{"compound": "Si-O bond-breaking step for hydridosilsesquioxane (cluster model SiH(OH)2-OSiH3) reacting with the HF/H3O⁺ pair in water", "system": "3 additional explicit water molecules, 1 M preassociated etchant, associative pathway", "method": "ωB97M-V/SMD//B3LYP-D4", "remark": "this method missed its lab check", "Gibbs energy of the reactant complex relative to the separated reactants (25 °C) [kJ/mol]": 23.0}
{"compound": "hydrolytic Nb–N bond cleavage with H3O⁺ in acidic aqueous solution (oxidised niobium nitride surface modelled as a NbO(OH)2-NHNbO(OH)2 cluster)", "system": "explicit solvation by 3 extra waters, 1 molar etchant, hydrolytic mechanism", "method": "PBE0-D3(BJ)/SMD//B3LYP-D4", "remark": "this method missed its lab check; includes the metal's uptake of water; the metal may hold too few waters; forms with a further bridge, which can be much lower, were left out", "Gibbs energy of the reactant complex relative to the separated reactants (25 °C) [kJ/mol]": -49.7, "Gibbs energy of the transition state relative to the separated reactants (Nb-N breaks, 25 °C) [kJ/mol]": -27.8, "Gibbs energy of the product complex relative to the separated reactants (25 °C) [kJ/mol]": -105.6}